Formula	Space group	System	Functional	Result
Li3GaAs2	Cmce	temperature: 300, grain: 50	r2SCAN	lattice thermal conductivity in its best direction at 300 K by the Boltzmann equation in r2SCAN 5.82 W/(m K); mean lattice thermal conductivity with one isotope of each element at 300 K by the Boltzmann equation in r2SCAN 5.03 W/(m K); share of the heat-carrying phonons' scattering that is by four-phonon collisions at 300 K by the Boltzmann equation in r2SCAN 5 %; free path beyond which half of the heat is carried at 300 K by the Boltzmann equation in r2SCAN 45.5 nm; lattice thermal conductivity along a at 300 K by the Boltzmann equation in r2SCAN 5.82 W/(m K); lattice thermal conductivity along b at 300 K by the Boltzmann equation in r2SCAN 3.74 W/(m K)
Ce2SbON	I-4m2	temperature: 300	r2SCAN	lattice thermal conductivity in its best direction at 300 K by the Boltzmann equation in r2SCAN 9.94 W/(m K); lattice thermal conductivity in r2SCAN at 300 K in the worst direction 3.14 W/(m K); ratio of the lattice thermal conductivity in r2SCAN at 300 K in the best direction to that in the worst 3.2; mean lattice thermal conductivity with one isotope of each element at 300 K by the Boltzmann equation in r2SCAN 7.72 W/(m K); mean width of the phonons, as a share of their frequency, at 300 K by the Boltzmann equation in r2SCAN 1.5 %; free path beyond which half of the heat is carried at 300 K by the Boltzmann equation in r2SCAN 25.7 nm
monoclinic Ho3SbO3	C2/m	temperature: 300	r2SCAN	lattice thermal conductivity in its best direction at 300 K by the Boltzmann equation in r2SCAN 3.10 W/(m K); mean lattice thermal conductivity with one isotope of each element at 300 K by the Boltzmann equation in r2SCAN 2.27 W/(m K); share of the heat-carrying phonons' scattering that is by four-phonon collisions at 300 K by the Boltzmann equation in r2SCAN 14 %; free path beyond which half of the heat is carried at 300 K by the Boltzmann equation in r2SCAN 17.8 nm; lattice thermal conductivity along a at 300 K by the Boltzmann equation in r2SCAN 1.93 W/(m K); lattice thermal conductivity along b at 300 K by the Boltzmann equation in r2SCAN 3.10 W/(m K)
inverse perovskite Ba3SiO	-	temperature: 300	r2SCAN+rVV10	lattice thermal conductivity in its best direction at 300 K by the Boltzmann equation in r2SCAN 1.53 W/(m K); mean lattice thermal conductivity with one isotope of each element at 300 K by the Boltzmann equation in r2SCAN 1.48 W/(m K); mean width of the phonons, as a share of their frequency, in r2SCAN with dispersion forces at 300 K 4.9 %; share of the lattice thermal conductivity that is tunnelling between modes in r2SCAN with dispersion forces at 300 K 17 %; share of the heat-carrying phonons' scattering that is by four-phonon collisions at 300 K by the Boltzmann equation in r2SCAN 13 %; free path beyond which half of the heat is carried at 300 K by the Boltzmann equation in r2SCAN 7.7 nm
rhombohedral perovskite LaAlO3	-	temperature: 300, grain: 20	r2SCAN	lattice thermal conductivity in its best direction at 300 K by the Boltzmann equation in r2SCAN 11.49 W/(m K); mean lattice thermal conductivity with one isotope of each element at 300 K by the Boltzmann equation in r2SCAN 10.21 W/(m K); share of the heat-carrying phonons' scattering that is by four-phonon collisions at 300 K by the Boltzmann equation in r2SCAN 9 %; free path beyond which half of the heat is carried at 300 K by the Boltzmann equation in r2SCAN 4.3 nm
tetragonal Cs5LaTe8	I-4	temperature: 300	r2SCAN+rVV10	lattice thermal conductivity in its best direction at 300 K by the Boltzmann equation in r2SCAN 0.25 W/(m K); lattice thermal conductivity in its worst direction at 300 K by the Boltzmann equation in r2SCAN 0.23 W/(m K); ratio of the best direction's lattice thermal conductivity to the worst's at 300 K by the Boltzmann equation in r2SCAN 1.11; mean lattice thermal conductivity with one isotope of each element at 300 K by the Boltzmann equation in r2SCAN 0.23 W/(m K); mean width of the phonons, as a share of their frequency, in r2SCAN with dispersion forces at 300 K 5.9 %; share of the lattice thermal conductivity that is tunnelling between modes in r2SCAN with dispersion forces at 300 K 40 %
hexagonal Pb3HfSiS7	P63	temperature: 300	r2SCAN+rVV10	lattice thermal conductivity in its best direction at 300 K by the Boltzmann equation in r2SCAN 1.10 W/(m K); mean lattice thermal conductivity with one isotope of each element at 300 K by the Boltzmann equation in r2SCAN 0.69 W/(m K); share of the heat-carrying phonons' scattering that is by four-phonon collisions at 300 K by the Boltzmann equation in r2SCAN 19 %; free path beyond which half of the heat is carried at 300 K by the Boltzmann equation in r2SCAN 6.2 nm; lattice thermal conductivity along a at 300 K by the Boltzmann equation in r2SCAN 0.45 W/(m K); lattice thermal conductivity along b at 300 K by the Boltzmann equation in r2SCAN 0.45 W/(m K)
CsAgCdSe2	P21/c	temperature: 300	r2SCAN+rVV10	lattice thermal conductivity in its best direction at 300 K by the Boltzmann equation in r2SCAN 0.62 W/(m K); mean lattice thermal conductivity with one isotope of each element at 300 K by the Boltzmann equation in r2SCAN 0.57 W/(m K); share of the heat-carrying phonons' scattering that is by four-phonon collisions at 300 K by the Boltzmann equation in r2SCAN 15 %; free path beyond which half of the heat is carried at 300 K by the Boltzmann equation in r2SCAN 24.8 nm; lattice thermal conductivity along a at 300 K by the Boltzmann equation in r2SCAN 0.61 W/(m K); lattice thermal conductivity along b at 300 K by the Boltzmann equation in r2SCAN 0.57 W/(m K)
rhombohedral K4TeS2	R-3m	temperature: 300	r2SCAN+rVV10	lattice thermal conductivity in its best direction at 300 K by the Boltzmann equation in r2SCAN 1.25 W/(m K); lattice thermal conductivity in its worst direction at 300 K by the Boltzmann equation in r2SCAN 1.10 W/(m K); ratio of the best direction's lattice thermal conductivity to the worst's at 300 K by the Boltzmann equation in r2SCAN 1.13; mean lattice thermal conductivity with one isotope of each element at 300 K by the Boltzmann equation in r2SCAN 1.20 W/(m K); mean width of the phonons, as a share of their frequency, in r2SCAN with dispersion forces at 300 K 6.8 %; share of the lattice thermal conductivity that is tunnelling between modes in r2SCAN with dispersion forces at 300 K 16 %
hexagonal SmInO3	P63cm	temperature: 300	r2SCAN	lattice thermal conductivity in its best direction at 300 K by the Boltzmann equation in r2SCAN 14.02 W/(m K); mean lattice thermal conductivity with one isotope of each element at 300 K by the Boltzmann equation in r2SCAN 14.02 W/(m K); share of the heat-carrying phonons' scattering that is by four-phonon collisions at 300 K by the Boltzmann equation in r2SCAN 3 %; free path beyond which half of the heat is carried at 300 K by the Boltzmann equation in r2SCAN 179.3 nm
tetragonal Ce2N2Te	I4/mmm	temperature: 300	r2SCAN	lattice thermal conductivity in its best direction at 300 K by the Boltzmann equation in r2SCAN 10.92 W/(m K); lattice thermal conductivity in r2SCAN at 300 K in the worst direction 3.04 W/(m K); ratio of the lattice thermal conductivity in r2SCAN at 300 K in the best direction to that in the worst 3.6; mean lattice thermal conductivity with one isotope of each element at 300 K by the Boltzmann equation in r2SCAN 8.43 W/(m K); mean width of the phonons, as a share of their frequency, in r2SCAN at 300 K 1.5 %; share of the lattice thermal conductivity that is tunnelling between modes at 300 K by the Boltzmann equation in r2SCAN 1 %
monoclinic La2AgSBr5	Cm	temperature: 300	r2SCAN	lattice thermal conductivity in its best direction at 300 K by the Boltzmann equation in r2SCAN 1.38 W/(m K); mean lattice thermal conductivity with one isotope of each element at 300 K by the Boltzmann equation in r2SCAN 0.92 W/(m K); share of the heat-carrying phonons' scattering that is by four-phonon collisions at 300 K by the Boltzmann equation in r2SCAN 10 %; free path beyond which half of the heat is carried at 300 K by the Boltzmann equation in r2SCAN 17.2 nm
monoclinic Cs3K2ThP3	C2/m	temperature: 300	r2SCAN+rVV10	lattice thermal conductivity in its best direction at 300 K by the Boltzmann equation in r2SCAN 0.48 W/(m K); lattice thermal conductivity in its worst direction at 300 K by the Boltzmann equation in r2SCAN 0.40 W/(m K); ratio of the best direction's lattice thermal conductivity to the worst's at 300 K by the Boltzmann equation in r2SCAN 1.21; mean lattice thermal conductivity with one isotope of each element at 300 K by the Boltzmann equation in r2SCAN 0.43 W/(m K); mean width of the phonons, as a share of their frequency, in r2SCAN with dispersion forces at 300 K 4.8 %; share of the lattice thermal conductivity that is tunnelling between modes in r2SCAN with dispersion forces at 300 K 27 %
CaCl2-type CaBr2	Pnnm	temperature: 300	r2SCAN+rVV10	lattice thermal conductivity in its best direction at 300 K by the Boltzmann equation in r2SCAN 1.72 W/(m K); mean lattice thermal conductivity with one isotope of each element at 300 K by the Boltzmann equation in r2SCAN 1.58 W/(m K); share of the heat-carrying phonons' scattering that is by four-phonon collisions at 300 K by the Boltzmann equation in r2SCAN 23 %; free path beyond which half of the heat is carried at 300 K by the Boltzmann equation in r2SCAN 7.1 nm
nordenskiöldine (CaSn(BO3)2)	-	temperature: 300	r2SCAN	lattice thermal conductivity in its best direction at 300 K by the Boltzmann equation in r2SCAN 13.07 W/(m K); mean lattice thermal conductivity with one isotope of each element at 300 K by the Boltzmann equation in r2SCAN 11.50 W/(m K); share of the heat-carrying phonons' scattering that is by four-phonon collisions at 300 K by the Boltzmann equation in r2SCAN 4 %; free path beyond which half of the heat is carried at 300 K by the Boltzmann equation in r2SCAN 53.0 nm
scheelite-type KReO4	-	temperature: 300	r2SCAN	lattice thermal conductivity in its best direction at 300 K by the Boltzmann equation in r2SCAN 0.99 W/(m K); mean lattice thermal conductivity with one isotope of each element at 300 K by the Boltzmann equation in r2SCAN 0.96 W/(m K); share of the heat-carrying phonons' scattering that is by four-phonon collisions at 300 K by the Boltzmann equation in r2SCAN 19 %; free path beyond which half of the heat is carried at 300 K by the Boltzmann equation in r2SCAN 11.5 nm
CsHfO(BO3)	P-62m	temperature: 300	r2SCAN	lattice thermal conductivity in its best direction at 300 K by the Boltzmann equation in r2SCAN 6.76 W/(m K); mean lattice thermal conductivity with one isotope of each element at 300 K by the Boltzmann equation in r2SCAN 4.64 W/(m K); share of the heat-carrying phonons' scattering that is by four-phonon collisions at 300 K by the Boltzmann equation in r2SCAN 7 %; free path beyond which half of the heat is carried at 300 K by the Boltzmann equation in r2SCAN 15.7 nm
PtGe2O6	P-31m	temperature: 300, grain: 20	r2SCAN	lattice thermal conductivity in its best direction at 300 K by the Boltzmann equation in r2SCAN 51.27 W/(m K); lattice thermal conductivity in its worst direction at 300 K by the Boltzmann equation in r2SCAN 48.78 W/(m K); ratio of the best direction's lattice thermal conductivity to the worst's at 300 K by the Boltzmann equation in r2SCAN 1.05; mean lattice thermal conductivity with one isotope of each element at 300 K by the Boltzmann equation in r2SCAN 51.29 W/(m K); mean width of the phonons, as a share of their frequency, at 300 K by the Boltzmann equation in r2SCAN 0.6 %; free path beyond which half of the heat is carried at 300 K by the Boltzmann equation in r2SCAN 145.6 nm
monoclinic Y4N2S3	C2/m	-	r2SCAN	lattice thermal conductivity in its best direction at 300 K by the Boltzmann equation in r2SCAN 13.83 W/(m K); free path beyond which half of the heat is carried at 300 K by the Boltzmann equation in r2SCAN 58.6 nm; mean lattice thermal conductivity with one isotope of each element at 300 K by the Boltzmann equation in r2SCAN 9.30 W/(m K); share of the heat-carrying phonons' scattering that is by four-phonon collisions at 300 K by the Boltzmann equation in r2SCAN 6 %
chalcopyrite CuBS2	-	-	r2SCAN	lattice thermal conductivity in its best direction at 300 K by the Boltzmann equation in r2SCAN 12.77 W/(m K); free path beyond which half of the heat is carried at 300 K by the Boltzmann equation in r2SCAN 227.8 nm; mean lattice thermal conductivity with one isotope of each element at 300 K by the Boltzmann equation in r2SCAN 11.77 W/(m K); share of the heat-carrying phonons' scattering that is by four-phonon collisions at 300 K by the Boltzmann equation in r2SCAN 8 %
monoclinic K3Na3Sb2	P21/m	temperature: 300	r2SCAN+rVV10	lattice thermal conductivity in its best direction at 300 K by the Boltzmann equation in r2SCAN 0.83 W/(m K); mean lattice thermal conductivity with one isotope of each element at 300 K by the Boltzmann equation in r2SCAN 0.70 W/(m K); mean width of the phonons, as a share of their frequency, in r2SCAN with dispersion forces at 300 K 5.2 %; share of the lattice thermal conductivity that is tunnelling between modes in r2SCAN with dispersion forces at 300 K 29 %; share of the heat-carrying phonons' scattering that is by four-phonon collisions at 300 K by the Boltzmann equation in r2SCAN 16 %; free path beyond which half of the heat is carried at 300 K by the Boltzmann equation in r2SCAN 10.7 nm
sulvanite-type Cu3TaS4	-	temperature: 300	r2SCAN	lattice thermal conductivity in its best direction at 300 K by the Boltzmann equation in r2SCAN 5.05 W/(m K); mean lattice thermal conductivity with one isotope of each element at 300 K by the Boltzmann equation in r2SCAN 5.09 W/(m K); share of the heat-carrying phonons' scattering that is by four-phonon collisions at 300 K by the Boltzmann equation in r2SCAN 11 %; free path beyond which half of the heat is carried at 300 K by the Boltzmann equation in r2SCAN 76.2 nm
NaAlSi2S6	Cc	temperature: 300	r2SCAN	lattice thermal conductivity in its best direction at 300 K by the Boltzmann equation in r2SCAN 1.26 W/(m K); mean lattice thermal conductivity with one isotope of each element at 300 K by the Boltzmann equation in r2SCAN 0.90 W/(m K); share of the heat-carrying phonons' scattering that is by four-phonon collisions at 300 K by the Boltzmann equation in r2SCAN 32 %; free path beyond which half of the heat is carried at 300 K by the Boltzmann equation in r2SCAN 2.8 nm
trigonal Th2N2Se	P-3m1	temperature: 300	r2SCAN	lattice thermal conductivity in its best direction at 300 K by the Boltzmann equation in r2SCAN 19.07 W/(m K); mean lattice thermal conductivity with one isotope of each element at 300 K by the Boltzmann equation in r2SCAN 15.69 W/(m K); share of the heat-carrying phonons' scattering that is by four-phonon collisions at 300 K by the Boltzmann equation in r2SCAN 6 %; free path beyond which half of the heat is carried at 300 K by the Boltzmann equation in r2SCAN 59.3 nm
tetragonal NbBO4	I41/amd	-	r2SCAN	lattice thermal conductivity in its best direction at 300 K by the Boltzmann equation in r2SCAN 45.77 W/(m K); free path beyond which half of the heat is carried at 300 K by the Boltzmann equation in r2SCAN 109.3 nm; mean lattice thermal conductivity with one isotope of each element at 300 K by the Boltzmann equation in r2SCAN 38.45 W/(m K); share of the heat-carrying phonons' scattering that is by four-phonon collisions at 300 K by the Boltzmann equation in r2SCAN 2 %
tetragonal Cu2AlBS4	I-42m	temperature: 300	r2SCAN	lattice thermal conductivity in its best direction at 300 K by the Boltzmann equation in r2SCAN 9.64 W/(m K); mean lattice thermal conductivity with one isotope of each element at 300 K by the Boltzmann equation in r2SCAN 9.06 W/(m K); share of the heat-carrying phonons' scattering that is by four-phonon collisions at 300 K by the Boltzmann equation in r2SCAN 10 %; free path beyond which half of the heat is carried at 300 K by the Boltzmann equation in r2SCAN 119.1 nm
delafossite YCuO2	R-3m	temperature: 300, grain: 20	r2SCAN	lattice thermal conductivity in its best direction at 300 K by the Boltzmann equation in r2SCAN 23.61 W/(m K); mean lattice thermal conductivity with one isotope of each element at 300 K by the Boltzmann equation in r2SCAN 20.38 W/(m K); share of the heat-carrying phonons' scattering that is by four-phonon collisions at 300 K by the Boltzmann equation in r2SCAN 17 %; free path beyond which half of the heat is carried at 300 K by the Boltzmann equation in r2SCAN 133.3 nm
RaTe2O5	P212121	temperature: 300	r2SCAN	lattice thermal conductivity in its best direction at 300 K by the Boltzmann equation in r2SCAN 0.90 W/(m K); mean lattice thermal conductivity with one isotope of each element at 300 K by the Boltzmann equation in r2SCAN 0.77 W/(m K); share of the heat-carrying phonons' scattering that is by four-phonon collisions at 300 K by the Boltzmann equation in r2SCAN 15 %; free path beyond which half of the heat is carried at 300 K by the Boltzmann equation in r2SCAN 8.2 nm
hexagonal NaBeP	P63/mmc	temperature: 300	r2SCAN	lattice thermal conductivity in its best direction at 300 K by the Boltzmann equation in r2SCAN 21.06 W/(m K); mean lattice thermal conductivity with one isotope of each element at 300 K by the Boltzmann equation in r2SCAN 15.81 W/(m K); share of the heat-carrying phonons' scattering that is by four-phonon collisions at 300 K by the Boltzmann equation in r2SCAN 24 %; free path beyond which half of the heat is carried at 300 K by the Boltzmann equation in r2SCAN 21.0 nm
tetragonal Mg2TiO4	-	temperature: 300	r2SCAN	lattice thermal conductivity in its best direction at 300 K by the Boltzmann equation in r2SCAN 12.87 W/(m K); mean lattice thermal conductivity with one isotope of each element at 300 K by the Boltzmann equation in r2SCAN 12.48 W/(m K); share of the heat-carrying phonons' scattering that is by four-phonon collisions at 300 K by the Boltzmann equation in r2SCAN 3 %; free path beyond which half of the heat is carried at 300 K by the Boltzmann equation in r2SCAN 96.4 nm
monoclinic Cs2Zn10P3Br13	Cm	temperature: 300	r2SCAN+rVV10	lattice thermal conductivity in its best direction at 300 K by the Boltzmann equation in r2SCAN 0.33 W/(m K); mean lattice thermal conductivity with one isotope of each element at 300 K by the Boltzmann equation in r2SCAN 0.31 W/(m K); share of the heat-carrying phonons' scattering that is by four-phonon collisions at 300 K by the Boltzmann equation in r2SCAN 26 %; free path beyond which half of the heat is carried at 300 K by the Boltzmann equation in r2SCAN 6.9 nm
rhombohedral RbScS2	R-3m	temperature: 300	r2SCAN	lattice thermal conductivity in its best direction at 300 K by the Boltzmann equation in r2SCAN 5.09 W/(m K); mean lattice thermal conductivity with one isotope of each element at 300 K by the Boltzmann equation in r2SCAN 4.65 W/(m K); share of the heat-carrying phonons' scattering that is by four-phonon collisions at 300 K by the Boltzmann equation in r2SCAN 8 %; free path beyond which half of the heat is carried at 300 K by the Boltzmann equation in r2SCAN 16.2 nm